First-principles data

[r²SCAN ΔSCF on r²SCAN+rVV10 geometries] a-SiO2 (4.1 OH/nm²), C atom (in C2H5; bonded to 2 H and C, and to Si of the surface) of reacted AlEt3 (split into C4H10Al (on O) and C2H5 (on Si)), 0.69 nm⁻² coverage (remark: its lab check passed, but had no case like this; one small patch, and a learned potential made the glass; the surface is metastable, as it has a lower form; other products may be lower): C 1s XPS binding energy referred to the vacuum level of the surface before adsorption and calibrated to a single measured peak = 289.98 eV